LAK gives interstitial O in a stack of amorphous SiO2 between Ru(0001) electrodes with 1.1 more O per nm² (3.5 Å inside the electrode from interface 1, 10.5×10¹³ per cm²) (remark: one site in one model; only its sign was checked against measurements) a shift of the electron barrier (positive if the effective work function rises) of -0.08 eV.
HSE06 predicts that interstitial O in a Mo(110)/m-HfO$_2$(010)/Mo(110) stack (3.4 Å into the electrode, measured from interface 1, 9.4×10¹³/cm²) (remark: one site in one model; only its sign was checked against measurements) has a shift of the electron barrier (positive if the effective work function rises) of 0.01 eV.